DFT results

r²SCAN+rVV10 predicts that a Cl atom (bonded to 3 W of the surface; one of 2 alike) of the adsorbed product of the step WCl4* → WCl3* + Cl* (earlier: WCl5 dissociates at its bond to Cl) on pristine tungsten (110) substrate (adsorbed at a surface density of 0.88 × 10¹⁴ per cm²) (remark: the product may have lower forms) has a shortest adsorbate–surface Cl–W distance of 2.47 Å, a longest Cl–W(surf) bond length of 2.59 Å and a z coordinate relative to the highest non-hydrogen atom of the slab without adsorbate of 1.9 Å.